DFT results

CH3F adsorbed on CoSi(100) exposing both Co and Si atoms by r2SCAN+rVV10//rev-vdW-DF2 (remark: the same calculation in rev-vdW-DF2 missed its lab check on binding energies; the slab's lower magnetic state isn't used) → harmonic ΔG_ads at 200 °C, 10 Pa 0.57 eV, harmonic ΔG_ads at 300 °C, 10 Pa 0.77 eV, harmonic ΔG_ads at 400 °C, 10 Pa 0.97 eV
c-CH2CH2CH2CH2CH2/Rh(111) by rev-vdW-DF2 (remark: this method missed its lab check on binding energies) → harmonic ΔG_ads at 200 °C, 10 Pa 0.50 eV, harmonic ΔG_ads at 300 °C, 10 Pa 0.74 eV, harmonic ΔG_ads at 400 °C, 10 Pa 0.98 eV
Co(CO)4* on Co(0001) by RPBE//rev-vdW-DF2 (remark: the same calculation in rev-vdW-DF2 missed its lab check on binding energies; a ligand is bound by another atom than usual) → harmonic ΔG_ads at 200 °C, 10 Pa 0.43 eV, harmonic ΔG_ads at 300 °C, 10 Pa 0.76 eV, harmonic ΔG_ads at 400 °C, 10 Pa 1.08 eV
C6H6 on Si-terminated TiSi(210) (b < c < a setting) by rev-vdW-DF2 (remark: this method missed its lab check on binding energies) → harmonic ΔG_ads at 200 °C, 10 Pa 0.48 eV, harmonic ΔG_ads at 300 °C, 10 Pa 0.70 eV, harmonic ΔG_ads at 400 °C, 10 Pa 0.92 eV
PH3 adsorbed on Cu(111) by rev-vdW-DF2 (remark: this method missed its lab check on binding energies) → harmonic ΔG_ads at 200 °C, 10 Pa 0.31 eV, harmonic ΔG_ads at 300 °C, 10 Pa 0.52 eV, harmonic ΔG_ads at 400 °C, 10 Pa 0.73 eV
SiCl2 adsorbed at the Si-terminated (011) face of MnP-structured RhSi, with axes b < a < c by RPBE//rev-vdW-DF2 (remark: the same calculation in rev-vdW-DF2 missed its lab check on binding energies) → harmonic ΔG_ads at 200 °C, 10 Pa -0.58 eV, harmonic ΔG_ads at 300 °C, 10 Pa -0.32 eV, harmonic ΔG_ads at 400 °C, 10 Pa -0.07 eV
MoOBr3 adsorbed on Mo(321) by optB88-vdW//rev-vdW-DF2 (remark: the same calculation in rev-vdW-DF2 missed its lab check on binding energies; some starts fell apart, so it may be short-lived) → harmonic ΔG_ads at 200 °C, 10 Pa -5.19 eV, harmonic ΔG_ads at 300 °C, 10 Pa -4.88 eV, harmonic ΔG_ads at 400 °C, 10 Pa -4.58 eV
SiHI3 surface species on a NiSi2(111) slab with silicon termination by optB88-vdW//rev-vdW-DF2 (remark: the same calculation in rev-vdW-DF2 missed its lab check on binding energies) → harmonic ΔG_ads at 200 °C, 10 Pa 0.53 eV, harmonic ΔG_ads at 300 °C, 10 Pa 0.79 eV, harmonic ΔG_ads at 400 °C, 10 Pa 1.06 eV
NH3 adsorbed on N-terminated ε-TaN(10-11) by optB88-vdW//rev-vdW-DF2 (remark: the same calculation in rev-vdW-DF2 missed its lab check on binding energies) → harmonic ΔG_ads at 200 °C, 10 Pa -0.55 eV, harmonic ΔG_ads at 300 °C, 10 Pa -0.33 eV, harmonic ΔG_ads at 400 °C, 10 Pa -0.11 eV
H2O(ads) on Si-terminated MoSi2(112), tetragonal phase by r2SCAN+rVV10//rev-vdW-DF2 (remark: the same calculation in rev-vdW-DF2 missed its lab check on binding energies) → harmonic ΔG_ads at 200 °C, 10 Pa 0.52 eV, harmonic ΔG_ads at 300 °C, 10 Pa 0.73 eV, harmonic ΔG_ads at 400 °C, 10 Pa 0.94 eV
SiH3Cl surface species on a Mo3Si(110) slab with silicon termination by RPBE//rev-vdW-DF2 (remark: the same calculation in rev-vdW-DF2 missed its lab check on binding energies) → harmonic ΔG_ads at 200 °C, 10 Pa 0.36 eV, harmonic ΔG_ads at 300 °C, 10 Pa 0.61 eV, harmonic ΔG_ads at 400 °C, 10 Pa 0.87 eV
CH3C(O)NCH2 adsorbed on Ru(10-15) by r2SCAN+rVV10//rev-vdW-DF2 (remark: the same calculation in rev-vdW-DF2 missed its lab check on binding energies) → harmonic ΔG_ads at 200 °C, 10 Pa -2.17 eV, harmonic ΔG_ads at 300 °C, 10 Pa -1.89 eV, harmonic ΔG_ads at 400 °C, 10 Pa -1.60 eV
SiHCl3 adsorbed on Si-terminated IrSi(011) (axes b < a < c) by rev-vdW-DF2 (remark: this method missed its lab check on binding energies) → harmonic ΔG_ads at 200 °C, 10 Pa 0.70 eV, harmonic ΔG_ads at 300 °C, 10 Pa 0.94 eV, harmonic ΔG_ads at 400 °C, 10 Pa 1.17 eV
1,3-CHD(ads) on Ir(111), chd: 1,3-cyclohexadiene by optB88-vdW//rev-vdW-DF2 (remark: the same calculation in rev-vdW-DF2 missed its lab check on binding energies) → harmonic ΔG_ads at 200 °C, 10 Pa -0.96 eV, harmonic ΔG_ads at 300 °C, 10 Pa -0.67 eV, harmonic ΔG_ads at 400 °C, 10 Pa -0.37 eV
SiH3I adsorbed on NiSi(111) exposing both Ni and Si atoms by r2SCAN+rVV10//rev-vdW-DF2 (remark: the same calculation in rev-vdW-DF2 missed its lab check on binding energies) → harmonic ΔG_ads at 200 °C, 10 Pa 0.56 eV, harmonic ΔG_ads at 300 °C, 10 Pa 0.79 eV, harmonic ΔG_ads at 400 °C, 10 Pa 1.01 eV
AlH2Cp adsorbed on Al/Sc-terminated Al3Sc(111) by rev-vdW-DF2 (remark: this method missed its lab check on binding energies; some starts fell apart, so it may be short-lived) → harmonic ΔG_ads at 200 °C, 10 Pa -0.41 eV, harmonic ΔG_ads at 300 °C, 10 Pa -0.14 eV, harmonic ΔG_ads at 400 °C, 10 Pa 0.13 eV